{"formula": "hydroxylated α-cristobalite SiO2(101) (single silanols, 4.9 OH/nm²)", "case": "band of the C-C stretch of CH2 bonded to C and N (2 modes per cell) at the reacting site after the step O-H* + SiMe3(NC4H8) → O-SiMe2(NC4H8)* + CH4, cell covering 1.6 square nanometres", "xc": "PBEsol", "remark": "not checked against measurements; the product may have lower forms; rough, from few k-points", "in-plane infrared intensity I_x + I_y per cell [km/mol]": 120}